hexagonal YbPt2B (ytterbium platinum boride) in P6_222, (11-20) facet, thickness t = 8.9 Å by HISS -> work function Φ 3.97 eV